compound	space group	case	theory	remark	length of the most stretched Rh–Rh bond at 0% tensile strain [Å]	length of the most stretched Rh–Rh bond at 1% tensile strain [Å]	length of the most stretched Rh–Rh bond at 2.5% tensile strain [Å]	length of the most stretched Rh–Rh bond at 5% tensile strain [Å]	length of the most stretched Rh–Rh bond at 7.5% tensile strain [Å]
elemental rhodium	Fm-3m	tensile axis ∥ [111], all other σ_ij = 0	r2SCAN	run without spin, though a magnetic state lies lower at the highest stress	2.687	2.703	2.728	2.770	2.812